DFT results

Calculations on the etch step (*N)3Si(NH2) + HF(g) + H2O(g) → (*N)3SiF + H2O(g) + NH3(g) (HF replacing NH2, with H2O as the proton's relay) on amorphous Si3N4 with 4.3 NH2 and 4.3 NH per nm² (at the Si that starts bonded to N at 1.73, N at 1.73, N at 1.79 and N at 1.79 Å, whose 1.73 Å bond breaks, 1.16 nm² cell) with HSE06-D3(BJ)//r2SCAN+rVV10 (remark: one patch of a glass that a learned potential made; one site of one small amorphous model; the surface is metastable, as it has a lower form) yield a computed gap of the thin slab with its surface states (before the step) of 4.34 eV, a highest occupied level of the slab (before the step, relative to vacuum) of -5.17 eV and a lowest unoccupied level of the slab (before the step, relative to vacuum) of -0.83 eV.
With HSE06-D3(BJ)//r2SCAN+rVV10, we obtain for the etch step (*Si)3Si• + Br2(g) → (*Si)3SiBr + Br(g) (the dangling bond taking Br from Br2) on (111) surface of silicon with every outermost atom terminated by a single hydrogen atom (1.15 nm² surface cell) (remark: its k-points omit Γ, so the gap may be too wide) a computed gap of the thin slab with its surface states (before the step) of 1.49 eV, a highest occupied level of the slab (before the step, relative to vacuum) of -5.30 eV, a lowest unoccupied level of the slab (before the step, relative to vacuum) of -3.80 eV, a computed gap of the thin slab with its surface states (after the step, with any gaseous product gone) of 1.85 eV, a highest occupied level of the slab (after the step, with any gaseous product gone, relative to vacuum) of -5.50 eV and a lowest unoccupied level of the slab (after the step, with any gaseous product gone, relative to vacuum) of -3.65 eV.
Calculations on the reaction O-AlBr2* + H → O-AlBr* + HBr (ligand's removal by a hydrogen atom; following O-H* + AlBr3 → O-AlBr2* + HBr; the grafted Al is bonded to one O and one OH of the surface) on SiO2(101) (α-cristobalite, 4.9 single silanols/nm²) (1.63 nm² supercell) with HSE06-D3(BJ)//r2SCAN+rVV10 yield a computed gap of the thin slab with its surface states (before the step) of 6.64 eV, a highest occupied level of the slab (before the step, relative to vacuum) of -8.39 eV, a lowest unoccupied level of the slab (before the step, relative to vacuum) of -1.75 eV, a computed gap of the thin slab with its surface states (at the transition state) of 2.25 eV, a computed gap of the thin slab with its surface states (after the step, with any gaseous product gone) of 2.63 eV and a highest occupied level of the slab (after the step, with any gaseous product gone, relative to vacuum) of -5.43 eV.